| Crystal | Symmetry | System | Functional | Remark | Result |
|---|---|---|---|---|---|
| Y2GeO4S | Pbcm | - | DFT-HSE06 | - | magnetic moment 0.0 μB/atom |
| Li4TeO5 | P-1 | - | DFT-HSE06 | - | calculated Eg^dir 5.13 eV |
| (01-15) ordered Ge0.5Si0.5 surface | R-3m | - | DFT-r2SCAN | - | surface energy 1.2 J/m^2 |
| wolframite-type TaGaO4 | P2/c | - | DFT-r2SCAN | - | mass density 8.22 g/cm3; decomposition energy ΔEd (compound minus competing phases) -15 meV atom⁻¹; cohesive energy (E_coh) 6.38 eV per atom |
| MnCrZrO7 | P-3 | - | r2SCAN+U+rVV10 | - | mass density 4.17 g/cm3; decomposition energy ΔEd (compound minus competing phases) 51 meV atom⁻¹ |
| CaRuAl2 | Cmcm | (010) surface | DFT-r2SCAN | - | surface energy 0.8 J/m^2 |
| GaInCs2TeS3 | Cm | - | DFT-HSE06 | - | calculated band gap Eg 3.4 eV |
| Mn3Al3Ge (manganese aluminum germanide) | P4/nmm | (001) surface plane | DFT-r2SCAN | - | vacuum work function 4.7 eV |
| Ti2Ru2Au2Al intermetallic | I4/mmm | - | DFT-r2SCAN | - | mass density 11.26 g/cm3; decomposition energy ΔEd (compound minus competing phases) 13 meV atom⁻¹; cohesive energy (E_coh) 5.30 eV per atom; electronic density of states at the Fermi level N(EF) 0.32 per eV per atom |
| K2NiF4-type CdRb2Cl4 | - | - | DFT-HSE06 | - | calculated band gap Eg 4.6 eV |
| (001) Sn10RhMg6SbO30 surface | Cm | - | DFT-r2SCAN | may be polar | surface energy 1.2 J/m^2 |
| CsTiS2 (cesium titanium sulfide) | Immm | - | DFT-r2SCAN | - | formation energy -1.6 eV per atom |
| BaPtGe (barium platinum germanide) | P2_13 | - | DFT-r2SCAN | - | formation energy -1.0 eV per atom |
| InGaSb2 | Pna21 | - | DFT-HSE06 | - | formation energy -0.2 eV per atom |
| Lu2Ba3O5Cl2 | I4/mmm | - | DFT-r2SCAN | - | calculated band gap Eg 3.9 eV |
| SrScHf2N4 (strontium scandium hafnium nitride) | Imma | - | DFT-r2SCAN | - | mass density 8.80 g/cm3; decomposition energy ΔEd (compound minus competing phases) 121 meV atom⁻¹; cohesive energy (E_coh) 6.46 eV per atom; electronic density of states at the Fermi level N(EF) 0.16 per eV per atom |
| TiWC2 | P63/mmc | dilute O solute | DFT-r2SCAN | - | enthalpy of solution of O substituting for C -3.03 eV; ΔH_sol(O on C site) at saturation 1.29 eV; change in supercell volume on replacing one carbon atom with oxygen 0.2 Å^3 |
| NiSb2 (nickel antimonide) | Pnnm | - | DFT-r2SCAN | - | incompressibility 96 GPa |
| (100) cubic double perovskite MoFeSr2O6 surface | - | - | DFT-r2SCAN | - | surface energy 1.2 J/m^2 |
| ZnNdAsO | R-3m | - | the study of doping limits (r2SCAN, against HSE06's band edges) | - | n-type pinning energy below the CBM 0.73 eV; p-type Fermi-level pinning energy above the valence-band maximum -0.94 eV |
| ordered AlSb0.75As0.25 | P6_3mc | - | r2SCAN+rVV10 | - | incompressibility 61 GPa |
| In2Se7 (indium selenide) | P2_1/c | - | r2SCAN+D4 | - | incompressibility 14 GPa |
| Th2CaN3F | R-3m | gap: HSE06 | the Bethe-Salpeter equation (on r2SCAN's bands) | - | BSE binding energy of the lowest singlet exciton 0.345 eV; first bright exciton energy above S1 327 meV; energy spacing from the lowest singlet exciton (S1) to the first nondark one 43 meV; exciton singlet–triplet splitting 28.7 meV |
| BiCuS (bismuth copper sulfide) | P1 | (001) surface plane | the study of adsorption in HSE06 (starting from r2SCAN's structures) | on one of two sides that nearly tie | HSE06 adsorption energy of COOH 0.38 eV; HSE06 adsorption energy difference (COOH minus HCOO) 1.050 eV |